{"formula": "In-Ga-Zn oxide (amorphous, 2:3:1 metal atomic ratio)", "case": "H atom (neighbours Ga at 1.53 Å (which has 3 O); nearest O at 2.55 and 2.57 Å) at interstitial H (charge -1; as H on metal; nearest metals Ga at 1.5 Å, Ga at 2.4 Å, Ga at 2.8 Å, Ga at 3.1 Å and Ga at 3.3 Å)", "xc": "LAK on r2SCAN geometries", "remark": "such values missed their lab check, which had only other elements; a learned potential made the glass; usually not the lowest form at this charge; includes a lasting rearrangement of the glass", "C_Q (e²qQ/h) of ²H [MHz]": 0.087, "electric-field-gradient (EFG) asymmetry η": 0.11}